{"formula": "orthorhombic BrCsGeI2", "sg": "Pmmm", "xc": "PBEsol", "maximum distance from Cs to its first-shell neighbors [Å]": 4.819}
{"formula": "Ge2SbScSe5", "case": "nanosheet, +1% biaxial strain in its plane", "xc": "HSE06", "computed electronic band gap [eV]": 0.95}
{"formula": "DyTaO4", "sg": "P2/c", "case": "-3% uniaxial strain along [010]", "xc": "r²SCANh", "remark": "not the ground state", "computed electronic band gap [eV]": 3.93}
{"formula": "orthorhombic As2NiV", "sg": "Pmn2_1", "case": "+1.6% uniaxial strain along [100]", "xc": "r2SCAN", "average DOS within approximately ±0.2 eV of the Fermi level [states/eV per atom]": 0.358, "spin polarisation in the vicinity of the Fermi level [%]": -51.09, "largest on-site spin moment [Bohr magnetons]": 1.195}
{"formula": "rhombohedral GeSnTe2", "sg": "R-3m", "case": "+4.5% shear strain between [1-100] and [0001]", "xc": "PBE", "remark": "doubtful: the gap is so narrow that the bands may be crossed or inverted", "computed direct band gap [eV]": 0.218}
{"formula": "LaLuTe6", "case": "nanosheet, -2.4% biaxial strain in its plane", "xc": "PBEsol", "remark": "doubtful", "workfunction [eV]": 4.56}
{"formula": "tetragonal O6SnSr2Ti", "sg": "P4/mmm", "xc": "optB88-vdW", "remark": "doubtful", "conduction-band effective mass [m_0]": 0.69}
{"formula": "monoclinic Mo2S6W", "sg": "Cm", "case": "+3% biaxial strain in the (001) plane, other dimensions held", "xc": "PBE+D3(BJ)", "remark": "doubtful", "conduction-band effective mass [m_0]": 0.55}
{"formula": "CdHgSe2", "sg": "P-4m2", "xc": "PBE+D3", "computed electronic band gap [eV]": 0.00}
{"formula": "orthorhombic F7FeKZr", "sg": "Cmcm", "xc": "r2SCAN", "largest on-site spin moment [Bohr magnetons]": 3.730}
{"formula": "orthorhombic Cd2MnO4", "sg": "Fmmm", "case": "on the lattice of Pb2MnO4", "xc": "PBEsol", "largest on-site spin moment [Bohr magnetons]": 2.591}
{"formula": "tetragonal O4TiZr", "sg": "I4_1/amd", "case": "+1.5% biaxial strain in the (100) plane", "xc": "rigid-ion Morse (force field)", "E_strained − E_unstrained [meV atom⁻¹]": 3.218, "half-trace of the in-plane stress tensor (compression negative) [GPa]": 2.173}